Simulation summary

1. the Σ79 (10 7 3)[-111] symmetric tilt grain boundary in fcc Cu: DFT (r2SCAN) shortest Cu–Cu interatomic distance 2.25 Å